Computed values

zinc-blende AsGa, Pt substituting for Ga (Pt(Ga)), charge 0, spin 3/2, about Td symmetry, nucleus: Pt with 4 As at 2.44 Å, part of the defect and with the most spin
functional: DD-PBE0 on HSE06 geometries
remark: transition-metal guests' couplings missed their lab check; the ground state is unsure; the orbital term is left out, and may be large
axial ¹⁹⁵Pt hyperfine coupling b (A∥ = a + 2b): 0.00 MHz